Simulation summary

amorphous Ga$_2$O$_3$, O atom (neighbours Ga at 1.91 Å (which has 4 O), Ga at 1.91 Å (4 O), Ga at 1.99 Å (5 O), Ga at 2.23 Å (5 O)), defect-free quenched configuration #3, spectral broadening 1 eV, measured ZnO peak used as the energy calibration standard
functional: r2SCAN with half a core hole
remark: not checked against measurements; a learned potential made the glass
O K-edge XANES peak height (absolute cross section, peak 1 of 3): 1.20 Mb
absolute height of the 2nd of 3 peaks in the oxygen K-edge absorption spectrum: 1.24 Mb
O K-edge absorption cross section at the 3rd of 3 peaks: 0.51 Mb

amorphous InGaZnO4 (cooled at 270 K/ps), Zn atom (bonded to 4 O; 2.46 Å from the defect) at interstitial H (charge -1; as a hydroxyl; nearest metals Zn at 2.5 Å, In at 2.7 Å, Ga at 2.9 Å, In at 3.0 Å and In at 3.0 Å)
functional: LAK on r2SCAN geometries
remark: such values missed their lab check; a learned potential made the glass; it may ionize in a larger cell; metals trap two of the electrons, and in HSE06 such forms are almost never as stable as charge +1
C_Q (e²qQ/h) of ⁶⁷Zn: -20.4 MHz

the aqueous cleavage of the Si-N bond of Si(SiH3)(NH2)2-NHSiH3 (a cluster model of silicon-rich nitride) by HF2⁻, 3 further explicit waters, etchant at 1 mol/L, associative path
functional: LC-ωPBE-D3(BJ)/SMD//B3LYP-D4
remark: this method missed its lab check
free energy of adduct intermediate IM3 with respect to the isolated reactants at 25 °C: 29.0 kJ mol⁻¹
TS4 Gibbs energy ΔG referenced to the separate reactants at 25 °C (transfer of hydrogen): 38.8 kJ mol⁻¹
free energy of the adduct INT4 relative to the isolated reactants at 25 °C: 41.4 kJ mol⁻¹
Gibbs free energy of the fifth transition state (Si–N bond cleavage) relative to the separated reactants at 25 °C: 49.1 kJ mol⁻¹
Gibbs free energy change from the separated reactants to the product complex at 25 °C: -37.7 kJ mol⁻¹

surface dissociation step SiCl$_3$* + * → SiCl$_2$* + Cl* on Ni/Si-terminated NiSi(111)
functional: RPBE//rev-vdW-DF2
E$_a$ from the adsorbed reactant: 0.31 eV

the gas-phase dissociative electron attachment e⁻ + InH2(OEt) → InH(OEt)⁻ + H
functional: PBE0-D3(BJ)//ωB97X-D3(BJ)
remark: not checked against measurements
thermochemical threshold at 0 K: 1.02 eV

a-InGaO (In:Ga = 1:5), O atom (bonded to 3 Ga; 1.92 Å from the defect) at an O vacancy (charge +2; the missing O was bonded to 3 Ga; nearest metals Ga at 1.7 Å, Ga at 2.1 Å, Ga at 2.2 Å, Ga at 2.4 Å and Ga at 3.2 Å)
functional: LAK on r2SCAN geometries
remark: such values missed their lab check; a learned potential made the glass
nuclear quadrupole coupling constant C_Q of ¹⁷O: -2.53 MHz

CoSi$_2$ thermal ALD (Co(Me-amd)2/purge/SiH$_3$CH$_3$/purge) on the Si-terminated (111) surface of CoSi$_2$, doses: 10 Pa for 2 s then 100 Pa for 10 s, with 5 s purges, Me-amd: N,N'-dimethylacetamidinate
functional: a mean-field microkinetic model on RPBE//rev-vdW-DF2 (worse than guessing on published processes)
remark: this model missed its lab check; growth from the precursor alone may be false; the precursor already loosens a ligand as it lands; the model has no sink for the precursor's carbon, so any that stays limits growth; no growth of CoSi2, with solid C favoured; that may be false, as this functional puts deposition too far uphill
net Co loading per cycle at T = 100 °C: 0.00 atoms/nm²
net Si loading per cycle at T = 100 °C: 0.00 atoms/nm²
net Co loading per cycle at T = 200 °C: 0.00 atoms/nm²
net Si loading per cycle at T = 200 °C: 0.00 atoms/nm²

gas-phase dissociative electron attachment e⁻ + Ti(vinyl)Cl3 → Ti(vinyl)Cl2⁻ (rearranged) + Cl
functional: PBE0-D3(BJ)//ωB97X-D3(BJ)
remark: not checked against measurements
thermochemical threshold at 0 K: 2.43 eV

bare Si(100)-p(2×2) surface with asymmetric dimers, one impact of a neutral 25 eV Ar atom, incident along the normal, aimed at a point 0.1 Å from the middle of the widest gap between the top atoms, on a line that passes 2.00 Å from Si 1.4 Å below the top and 0.10 Å from Si 2.7 Å below the top, slab at 0 K
functional: r2SCAN molecular dynamics
remark: not checked against measurements; the slab is thin for this impact; one trajectory, not a mean
outgoing kinetic energy of the scattered argon projectile: 0.78 eV
fraction of incident energy retained by the reflected Ar: 3.1 %
polar exit angle θ$_f$ of scattered Ar, measured from the normal: 4 °
angular deflection of the scattered argon from its initial direction: 176 °

an isolated pair of neutral B and Mg atoms, lowest electronic state found, head-on collision, by centre-of-mass energy
functional: scalar-relativistic LDA
remark: not checked against measurements
minimum internuclear distance at a collision energy of 1 eV: 1.670 Å
minimum internuclear distance at a collision energy of 3 eV: 1.504 Å
minimum internuclear distance at a collision energy of 10 eV: 1.233 Å
minimum internuclear distance at a collision energy of 30 eV: 0.906 Å
minimum internuclear distance at a collision energy of 100 eV: 0.622 Å
minimum internuclear distance at a collision energy of 300 eV: 0.4279 Å

SiFI on Si-terminated NiSi$_2$(111)
functional: optB88-vdW//rev-vdW-DF2
remark: the same calculation in rev-vdW-DF2 missed its lab check; some starts fell apart, so it may be short-lived
ΔE$_{form}$ (ref. HF(g), SiH$_4$(g), HI(g), H$_2$(g)): -2.37 eV

dissociation of adsorbed HI into adsorbed H and I on Al/Ir-terminated IrAl(110)
functional: harmonic transition-state theory on optB88-vdW//rev-vdW-DF2
remark: the same calculation in rev-vdW-DF2 missed its lab check on barriers; the saddle is mainly another motion than the bond's breaking
base-10 logarithm of the forward reaction rate constant in s⁻¹ at 200 °C: 12.1
base-10 logarithm of the forward reaction rate constant in s⁻¹ at 300 °C: 12.1
base-10 logarithm of the forward reaction rate constant in s⁻¹ at 400 °C: 12.1
base-10 logarithm of the per-site reverse rate constant in s⁻¹ at 300 °C and unit coverages: -3.1
log10 of the reactive sticking coefficient at 300 °C: 0.0

dissociation of CClBrI$_2$⁻ into CClI$_2$⁻ and Br in the gas phase
functional: ωB97M-V//ωB97X-D3(BJ)
remark: not checked against measurements
D(0 K): 1.72 eV

Pt (Fm-3m), free-standing 0.68 nm thick (111) film, 3 atomic layers, 300 K, current along [10-1]
functional: RPBE on rescaled PBEsol geometries
remark: not checked against measurements
width-normalized ballistic conductance at ΔE$_F$ = -0.2 eV: 18.1 G₀/nm
width-normalized ballistic conductance at ΔE$_F$ = -0.1 eV: 18.4 G₀/nm
width-normalized ballistic conductance at ΔE$_F$ = +0.1 eV: 14.8 G₀/nm
width-normalized ballistic conductance at ΔE$_F$ = +0.2 eV: 14.4 G₀/nm

a-InGaO (In:Ga = 1:1), In atom (bonded to 6 O; 3.43 Å from the defect) at interstitial H (charge -1; as H on metal; nearest metals Ga at 1.7 Å, In at 2.0 Å, Ga at 3.3 Å, In at 3.3 Å and In at 3.4 Å)
functional: LAK on r2SCAN geometries
remark: such values missed their lab check, which had only other elements; a learned potential made the glass; usually not the lowest form at this charge
¹¹⁵In NMR quadrupolar coupling parameter C_Q: -310 MHz

one Fe atom on free-standing monolayer h-BN with a 21.8° tilt boundary of pentagons and heptagons, with N-N bonds
functional: r2SCAN+rVV10
remark: not checked against measurements; a trap on the path costs more to leave; from below, a trap on the path costs more to leave
E$_a$ for penetration of the sheet from above, from the landing site: 0.81 eV
through-layer migration barrier for an atom landing on the lower face, relative to its landing site: 0.86 eV